DFT results

We ran r2SCAN on KTaO<sub>2</sub> (space group P6<sub>3</sub>/mmc, No. 194) and found that its calculated band gap E<sub>g</sub> is 1.53 eV. We ran GAM on GeSi<sub>5</sub>N<sub>8</sub> (space group F-43m, No. 216) and found that its calculated band gap E<sub>g</sub> is 3.75 eV. When ScInN<sub>2</sub> (space group I4<sub>1</sub>/amd, No. 141) (at 10 GPa) is calculated with LDA (VWN), the calculated band gap E<sub>g</sub> is 1.66 eV. When CrCuTe<sub>4</sub> (space group P2/m, No. 10) is calculated with HSE06, the calculated band gap E<sub>g</sub> is 0.00 eV. We ran PBEsol on Cd4ZnSeTe4 (space group R3m) and found that its calculated band gap E<sub>g</sub> is 0.39 eV. We ran mTASK on MgInAlSe<sub>4</sub> (space group I-4, No. 82) and found that its calculated band gap E<sub>g</sub> is 3.56 eV. We ran BEEF-vdW on Sc<sub>4</sub>O<sub>4</sub>I<sub>3</sub>Br (space group Cm, No. 8) and found that its calculated band gap E<sub>g</sub> is 1.95 eV. When SrMgSeTe (space group R3m, No. 160) is calculated with M08-SO, the calculated band gap E<sub>g</sub> is 4.36 eV. When OsSbS (space group P21/c) (on the lattice of FeSbS) is calculated with HSE06, the calculated band gap E<sub>g</sub> is 2.14 eV. In the lab, unstrained OsSbS (P21/c) shows a band gap of 1.2 eV (thermal gap, from data above 700 K, resistivity vs temperature). We ran AK13 on Sr<sub>2</sub>MgSb<sub>2</sub> (space group Cmc2<sub>1</sub>, No. 36) and found that its calculated band gap E<sub>g</sub> is 1.88 eV. We ran HSE06 on TaNiGa (space group F-43m) (+2% biaxial strain in the (001) plane) and found that its calculated band gap E<sub>g</sub> is 0.29 eV. We ran WC on MgCd<sub>3</sub>STe<sub>3</sub> (space group Amm2, No. 38) (on the lattice of MgZn3STe3) and found that its calculated band gap E<sub>g</sub> is 0.75 eV.